- 4-monolayer-thick WS₂ film stacked as AbA BaB AbA BaB, atomic planes listed from the bottom, A/B/C for anions and a/b/c for cations: LDA (remark: not checked against measurements; the LDA lacks long-range dispersion) interlayer binding energy Eb per interface 12.68 meV/Å^2
- few-layer WSe₂ (5 layers, AbA CaC AcA CbC BcB stacking order), atomic planes listed from the bottom, A/B/C for anions and a/b/c for cations: LDA (remark: not checked against measurements; the LDA lacks long-range dispersion) interlayer binding energy Eb per interface 12.93 meV/Å^2
- 3-layer stack of MoSi2N4 in AbBcBbA BaAcAaB AbBcBbA stacking, atomic planes listed from the bottom, A/B/C for anions and a/b/c for cations: LDA (remark: not checked against measurements; the LDA lacks long-range dispersion) interlayer binding energy Eb per interface 11.93 meV/Å^2
- 4L MoS₂ (AbA BaB AcA CaC), atomic planes listed from the bottom, A/B/C for anions and a/b/c for cations: LDA (remark: not checked against measurements; the LDA lacks long-range dispersion) interlayer binding energy Eb per interface 12.82 meV/Å^2